transition-state theory with Eckart tunneling on ωB97M-V//ωB97X-D3(BJ) gives the gas-phase addition RuO4 + SiH2Cl2 → RuO3(SiH2ClO)Cl (remark: not checked against measurements; may be far slower at low pressure) a log10 P_rxn (per collision, T = 100 °C, high-pressure limit) of -21.2, a log10 P_rxn (per collision, T = 200 °C, high-pressure limit) of -17.7, a log10 P_rxn (per collision, T = 300 °C, high-pressure limit) of -15.3 and a log10 P_rxn (per collision, T = 400 °C, high-pressure limit) of -13.7.